{"formula": "arsenopyrite-type FeSbS", "xc": "derived from AMSET without the carriers' screening of phonons (r2SCAN's bands fitted to HSE06's, with spin-orbit coupling), and from the phonons' Boltzmann equation (r2SCAN+rVV10)", "peak figure of merit with electrons at 600 K for the lattice scaled from 300 K": 0.31}
{"formula": "IrO2", "sg": "No. 136", "expt.": "density = 11.66 g/cm³ (tetragonal), cohesive energy = 4.6736 eV per atom (tetragonal, 0 K)", "xc": "r²SCAN", "density [g/cm³]": 11.70, "energy above competing phases [meV/atom]": -246, "cohesive energy [eV/atom]": 5.22, "states at Fermi level [per eV per atom]": 0.47}
{"formula": "KLiGeF6", "sg": "No. 149", "xc": "r2SCAN+rVV10", "bulk modulus [GPa]": 36}
{"formula": "BiSb3S6", "sg": "No. 11", "xc": "HSE06 with spin-orbit coupling, on the junction's k-mesh", "calculated band gap of the junction's crystal, with spin-orbit coupling [eV]": 1.24}
{"formula": "(010) Cu2SiTe2Se surface", "sg": "No. 36", "xc": "r²SCAN", "surface energy [J/m2]": 0.28}
{"formula": "Ba7Bi3O2", "sg": "I4/mmm", "case": "(110) surface", "xc": "r²SCAN", "work function [eV]": 2.07}
{"formula": "ScWN3", "sg": "No. 161", "xc": "r²SCAN", "volume [Å³/atom]": 11.6}
{"formula": "AuCrSe2", "sg": "No. 166", "xc": "HSE06", "remark": "without scattering by spins", "lattice thermal conductivity along a at 300 K by the Boltzmann equation in HSE06 [W/(m K)]": 10.85, "lattice thermal conductivity along b at 300 K by the Boltzmann equation in HSE06 [W/(m K)]": 10.85, "lattice thermal conductivity along c at 300 K by the Boltzmann equation in HSE06 [W/(m K)]": 17.33, "mean lattice thermal conductivity with one isotope of each element at 300 K by the Boltzmann equation in HSE06 [W/(m K)]": 13.25, "lattice thermal conductivity in its best direction at 300 K by the Boltzmann equation in HSE06 [W/(m K)]": 17.33}
{"formula": "Mg3TeSe2", "sg": "No. 71", "xc": "r2SCAN+rVV10", "calculated least direct gap [eV]": 1.43}
{"formula": "Heusler ScCu2Ga", "xc": "r²SCAN", "resistivity at 300 K [μΩ cm]": 17.5}
{"formula": "(110) famatinite-type Cu3SbSe4 surface", "xc": "r²SCAN", "surface energy [J/m2]": 0.31}
{"formula": "Na2Ga2GeS6", "sg": "No. 43", "xc": "r²SCAN", "formation energy [eV/atom]": -0.97}